DFT-HSE06 run on arsenic vacancy near the HfO2/GaAs(110) interface, at 7.1 Å into GaAs off interface 1, the GaAs (110) upper face bordering HfO2, with bonds to 4 Ga (remark: one site in one model; a metastable level; this method missed its lab check; includes rebonding) finished: position of the vertical 0 → -1 level above the top of the valence band of GaAs = 1.17 eV, reorganization energy in the final charge state, q = 0 → -1 = 0.63 eV, position of the vertical -1 → 0 level above the top of the valence band of GaAs = 0.01 eV, reorganization energy in the final charge state, q = -1 → 0 = 0.53 eV, mass-weighted atomic displacement on charge capture or emission, ΔQ (0/-1) = 14.9 amu^½ Å